Simulation summary

compound	space group	functional	Hf-site bond length averaged over the 7 nearest neighbours [Å]
Hf2Ag2ZnF14	C2/m	HSE	2.045